DFT results

PET-OMat-S (machine-learned potential) run on ZrWN2 (space group P-6m2), Ti substituting for Zr, 1 in 8 finished: substitution energy = -0.23 eV
LDA run on TaNb2MoGe8 (space group Pm, no. 6), Ga incorporated on the Ge sublattice (Ga_Ge) (site 1 of 8), sublattice concentration 1/16 (remark: doubtful: it includes the strain energy of another functional's geometry) finished: substitution energy = 0.67 eV
r2SCAN+rVV10 run on Sb2STe2 (space group R-3m), Cd substituting for Sb, 1 in 14 finished: substitution energy = -0.29 eV
HSE06 run on Mg9Si5 (space group P6_3/m, no. 176), Pb incorporated on the Mg sublattice (Pb_Mg) (4-fold site), sublattice concentration 1/18 finished: substitution energy = 1.59 eV
MACE-MPA-0 (machine-learned potential) run on nickel monosilicide (space group Pmmn, no. 59), Bi incorporated on the Si sublattice (Bi_Si), sublattice concentration 1/16 (remark: doubtful) finished: substitution energy = 3.10 eV
r2SCAN run on BaSrGe3 (space group C2/c, no. 15), Sn incorporated on the Ge sublattice (Sn_Ge) (site 2 of 3), sublattice concentration 1/18 finished: substitution energy = 0.03 eV
LDA run on silicon(IV) selenide (space group P2_1/c, no. 14), W incorporated on the Si sublattice (W_Si) (site 2 of 2), sublattice concentration 1/8 (remark: doubtful: it includes the strain energy of another functional's geometry) finished: substitution energy = 2.48 eV
MACE-MPA-0 (machine-learned potential) run on TiTaW (space group P3m1, no. 156), Mn incorporated on the Ta sublattice (Mn_Ta), sublattice concentration 1/9 finished: substitution energy = -0.13 eV
LDA run on BaMgH4 (space group Cmcm, no. 63), Bi incorporated on the Mg sublattice (Bi_Mg), sublattice concentration 1/8 (remark: doubtful: it includes the strain energy of another functional's geometry) finished: substitution energy = 3.85 eV
r2SCAN run on SrCu3O4 (space group Pm-3n, no. 223), In incorporated on the Cu sublattice (In_Cu), sublattice concentration 1/12 finished: substitution energy = -1.35 eV
PET-OMAD-S (machine-learned potential) run on AgIn3Sn2S8 (space group R3m, no. 160), Te incorporated on the S sublattice (Te_S) (next to 1 Ag, 2 In and 1 Sn), sublattice concentration 1/16 finished: substitution energy = 0.69 eV
r2SCAN run on MgO2 (space group Pa-3), Ca substituting for Mg, 1 in 16 (remark: doubtful) finished: substitution energy = -0.20 eV
OFR2 run on MoP (space group P3m1), Re substituting for Mo, 1 in 18 (remark: doubtful: it includes the strain energy of another functional's geometry) finished: substitution energy = 0.81 eV
PBEsol run on tungsten hemiboride (space group I4/mcm, no. 140), Ge incorporated on the W sublattice (Ge_W), sublattice concentration 1/16 finished: substitution energy = 1.88 eV
PET-MAD-S 1.6 (machine-learned potential) run on Ta2MoGa (space group P4/mmm, no. 123), Al incorporated on the Ga sublattice (Al_Ga), sublattice concentration 1/8 finished: substitution energy = 0.04 eV
r2SCAN run on Y2Ir3PdGa4 (space group C222), Co substituting for Ir (4-fold site), 1 in 9 finished: substitution energy = 1.26 eV
HSE06 run on ordered WS0.25Te1.75 (space group P1, no. 1), Mo incorporated on the W sublattice (Mo_W) (site 1 of 4), sublattice concentration 1/8 (remark: doubtful: it includes the strain energy of another functional's geometry) finished: substitution energy = -0.56 eV
LDA run on Ba2TiTaO6 (space group Fm-3m, no. 225), Hf incorporated on the Ta sublattice (Hf_Ta), sublattice concentration 1/4 (remark: doubtful: it includes the strain energy of another functional's geometry) finished: substitution energy = -1.89 eV
r2SCAN+D3(BJ) run on In3Ga2Al3As8 (space group P222, no. 16), Cd incorporated on the In sublattice (Cd_In) (site 2 of 3), sublattice concentration 1/6 finished: substitution energy = 0.98 eV
HSE06 run on Ba2Pt5Ga4 (space group Fmmm, no. 69), Cd incorporated on the Ga sublattice (Cd_Ga), sublattice concentration 1/12 finished: substitution energy = 0.86 eV
vdW-DF2 run on ordered Zr0.5Ti0.5Se2 (space group P2/m, no. 10), Hf incorporated on the Zr sublattice (Hf_Zr), sublattice concentration 1/4 finished: substitution energy = 0.08 eV
LDA run on 1T-silicon ditelluride, Cl incorporated on the Te sublattice (Cl_Te), sublattice concentration 1/18 (remark: doubtful: it includes the strain energy of another functional's geometry) finished: substitution energy = -1.61 eV
optB86b-vdW run on A-type Y2O3 (space group P-3m1), Ba substituting for Y, 1 in 18 (remark: doubtful: it includes the strain energy of another functional's geometry) finished: substitution energy = 5.15 eV
r2SCAN run on scandium orthoaluminate perovskite (space group Pnma, no. 62), Fe incorporated on the Al sublattice (Fe_Al), sublattice concentration 1/8 finished: substitution energy = 4.61 eV
optB88-vdW run on pyrochlore calcium pyroantimonate, Bi incorporated on the Sb sublattice (Bi_Sb), sublattice concentration 1/8 (remark: doubtful: it includes the strain energy of another functional's geometry) finished: substitution energy = 2.57 eV
r2SCAN+D3(BJ) run on γ-GaSe (space group R3m), Na substituting for Ga (site 1 of 2), 1 in 14 finished: substitution energy = 0.41 eV
SevenNet-l3i5 (machine-learned potential) run on monostrontium ruthenate (space group I4/mcm, no. 140), Si incorporated on the O sublattice (Si_O) (6-fold site), sublattice concentration 1/24 finished: substitution energy = 5.47 eV
rVV10 run on Hf3Ta2S3Se7 (space group P3m1, no. 156), Sb incorporated on the Se sublattice (Sb_Se) (site 4 of 7), sublattice concentration 1/21 finished: substitution energy = 2.42 eV
r2SCAN run on HfGe2 (space group C2/c), Sn substituting for Ge (8-fold site), 1 in 20 finished: substitution energy = 0.57 eV
r2SCAN run on lutetium sesquitelluride (space group R-3, no. 148), Zr incorporated on the Lu sublattice (Zr_Lu) (site 2 of 3), sublattice concentration 1/12 finished: substitution energy = 1.71 eV
rev-vdW-DF2 run on cinnabar-type HgSe (space group P3221), Ge substituting for Se, 1 in 12 finished: substitution energy = 1.47 eV
r2SCAN run on Mg3BN3 (space group P4/mmm), Ni substituting for B, 1 in 4 finished: substitution energy = 3.21 eV